DD-PBE0 on HSE06 geometries predicts that substitutional Ru on the In site (Ru(In)) in bixbyite In2O3 (Ia-3, no. 206) (charge +2, spin 3/2, on the In site with 6 O at a mean 2.18 Å, about S6 symmetry, nucleus: In with 6 O at 2.17 to 2.23 Å, 5.08 Å from the atom with the most spin, mean of 6 alike) (remark: the isotropic part lacks core polarization) has an A_iso(¹¹⁵In) of -1.62 MHz and an anisotropic ¹¹⁵In hyperfine interaction constant b (A∥ = a + 2b) of 0.10 MHz.
HSE gives a Zn-on-In antisite defect (Zn(In)) in InGaZnO4 (P2/m, no. 10) (Ga and Zn ordered in rows, charge 0, spin 1/2, on the In site with 6 O at a mean 2.19 Å, about C2h symmetry, nucleus: In with 6 O at 2.16 to 2.23 Å, 2.18 Å from the atom with the most spin, mean of 4 alike) (remark: the isotropic part lacks core polarization) an A_iso(¹¹⁵In) of -37.2 MHz and an anisotropic ¹¹⁵In hyperfine interaction constant b (A∥ = a + 2b) of -0.34 MHz.